First-principles data

* a-InGaZnO (In:Ga:Zn = 4:1:1), hydroxyl's H at interstitial H (charge -1; with two electrons trapped on metals): HSE06 on r²SCAN geometries (remark: such values missed their lab check, which had only other elements; a learned potential made the glass; some sites may ionize in a larger cell; some sites aren't minima in HSE06; most sites include a lasting rearrangement of the glass; most sites are probably less stable than at charge +1) mean abs(C_Q) of ²H over 7 sites where the attached O is coordinated by 3 In 0.248 MHz
* free-standing ZrO2 slab (parent phase: tetragonal P42/nmc, orientation: (101), cation layers: 6), indexed on a 3.6 × 3.6 × 5.2 Å cell, with 2 H2O taken up on each face, doped with 1 La for Zr and 1 interstitial H per 45 Å² cell, dopants in the outermost cation layer: one-shot HSE06 on r²SCAN+rVV10 orbitals and geometries (remark: not checked against measurements; includes a lasting rearrangement of the host; sensitive to the arrangement of H; the k-mesh can miss a band edge) ionisation potential of the dopant-side surface 7.18 eV, ionization energy (IE) on the side opposite the dopants 7.70 eV, electron affinity of the surface near the dopants 1.28 eV, χ (surface far from the dopants) 1.80 eV, calculated E_gap (counting any surface states) 5.90 eV
* GaSb (F-43m) with Te on 6.25% of the Sb sites (1.1×10²¹ cm⁻³), periodic array of neutral dopants, at the undoped r2SCAN+rVV10 lattice, no spin-orbit coupling: r2SCAN (remark: not checked against measurements) Fermi velocity relative to that of the undoped band, corrected for supercell zone folding 0.98, unfolded spectral weight at the Fermi level 93 %, Te contribution to the band at the Fermi level 5.5 %, contribution of the replaced host atom to the band at the Fermi surface before doping 3.3 %
* clean TiN(100) slab, C atom (in C4H13N2Si; bonded to 3 H and N; one of 4 alike) of the adsorbed product of the step SiH(NMe2)3 → SiH(NMe2)2* + NMe2*, coverage 0.86 per nm²: r²SCAN+rVV10 (remark: the program warned about the relaxation's electronic state; the product may have lower forms) minimum C–H bond length 1.09 Å, maximum C–H bond length 1.10 Å, r(C-N) 1.45 Å, height above the topmost non-hydrogen atom of the adsorbate-free surface 5.2 Å
* pristine NiSi(010) in the Pnma setting with b as the smallest lattice parameter, O atom (bonded to C; one of 2 alike) of intact adsorbed CoCp(CO)2, coverage 0.89 per nm²: r²SCAN ΔSCF on r²SCAN+rVV10 geometries (remark: not checked against measurements; the thin slab distorts; the surface is metastable, as it has a lower form; partly dissociated, with a bond stretched by over 18%) ΔEB(O 1s) + Φ(adsorbate-free surface), relative to gaseous (C5H5)Co(CO)2, O bonded to C -2.53 eV, initial-state part of the O 1s shift (relative to O bonded to C in gaseous CoCp(CO)2, after adding the adsorbate-free surface's work function) 0.15 eV
* the reaction SiHF2* → SiHF* + F* on Si-terminated ZrSi2(021) (axes c < a < b): r²SCAN+rVV10//rev-vdW-DF2 (remark: the same calculation in rev-vdW-DF2 missed its lab check) intrinsic activation energy of the surface step, from the adsorbed reactant 1.09 eV
* polar orthorhombic Hf0.5Zr0.5O2 (space group 29) with cation-site La at 12.5% and compensating O vacancies on 3.12% of the O sublattice, clamped to the polar phase's (001) plane at 0% biaxial strain, in its own lowest orientation, one quasi-random Hf14Zr14La4O62 cell: r²SCAN+rVV10 effective coordination number (ECN) of La 7.1, mean La bond length 2.427 Å, effective coordination number (ECN) of Hf 6.6, mean Hf bond length 2.131 Å, effective coordination number (ECN) of Zr 6.3, mean Zr bond length 2.132 Å
* a-InGaZnO (In:Ga:Zn = 1:4:1), In atom (with a share of the trapped electrons; neighbours O at 2.03, 2.14 and 2.19 Å; nearest metal Ga at 2.53 Å; 3.4 Å from the defect) at interstitial H (charge -1; as a hydroxyl; nearest metals Ga at 2.5 Å, Ga at 2.7 Å, In at 2.7 Å, In at 2.7 Å and Zn at 2.8 Å): LAK on r²SCAN geometries (remark: such values missed their lab check, which had only other elements; a learned potential made the glass; metals trap two of the electrons, and in HSE06 such forms are almost never as stable as charge +1; includes a lasting rearrangement of the glass) QCC C_Q for In-115 -422 MHz, asymmetry parameter of the nuclear quadrupole interaction 0.69